Calculated properties

Calculations on AuScSe2 (P3m1) ((11-20)-plane biaxial strain: +2.4%, cell clamped out of plane) with PET-OMAD-S (machine-learned potential) yield a lowest optical phonon at the zone centre (negative if imaginary) of 57.83 cm⁻¹. With PET-OMat-S (machine-learned potential), we obtain for Cr2AlNbSe6 (R3) an energy of formation of -0.62 eV per atom. Calculations on NbZrSi2O8 (I-4m2) with MACE-MPA-0 (machine-learned potential) yield a volume of 11.1 Å³ per atom. With DFT-LDA, we obtain for NaBrF (I4/mmm) a hole mass (harmonic mean over directions) of 1.002 m_e. With GLLB-SC, we obtain for InGaAl2N4 (Pm) a calculated smallest direct gap of 2.834 eV. With DFT (PBEsol), we obtain for Na2TaNbO6 (R3) (+1% uniaxial strain along [0001], other dimensions held) (remark: doubtful) a hole mass (harmonic mean over directions) of 2.866 m_e. With DFT (PBEsol), we obtain for NbTi3O8 (Immm) (-1.5% (001) biaxial strain) a volume of 10.5 Å³ per atom. Calculations on Ga2NP (R3m) with DFT (PBE) yield a lattice constant a of 3.561 Å, a lattice constant c of 17.66 Å, a density of 4.737 g/cm³, a mean distance to the nearest neighbour of 2.089 Å, a shortest distance from P to its first shell of neighbours of 2.276 Å and a longest distance from P to its first shell of neighbours of 2.371 Å. With revPBE, we obtain for LiAgCO3 (Cc) a volume of 12.5 Å³ per atom. With HSE06@PBE, we obtain for BiSbSe3 (Pnma) (-3% strain along [010], no Poisson relaxation) a calculated smallest direct gap of 1.202 eV. Calculations on HfZr2SnO8 (Amm2) (+1% (010) biaxial strain) with DFT (PBE) yield a longest distance from Sn to its first shell of neighbours of 2.088 Å and a strain normal to the (010) plane of -0.909 %. Calculations on a two-dimensional (2D) nanosheet of elemental phosphorus with DFT (PBEsol) yield a lattice constant a of 3.289 Å, a lattice constant b of 4.428 Å, a mean distance to the nearest neighbour of 2.218 Å, a height between the outermost atoms of 2.122 Å, a shortest distance from P to its first shell of neighbours of 2.218 Å and a longest distance from P to its first shell of neighbours of 2.242 Å. With DFT (PBEsol), we obtain for ordered AlP0.25As0.75 (Pmm2) an energy of formation of -0.46 eV per atom. With AM05, we obtain for a sheet of ZrSnS4 an ionization potential of 6.44 eV. Calculations on Al4NP2As (R3m) with DFT (PBE) yield an energy of formation of -0.52 eV per atom. With GW (G₀W₀@LDA), we obtain for Ga2AlSb3 (P3m1) a calculated smallest direct gap of 0.862 eV.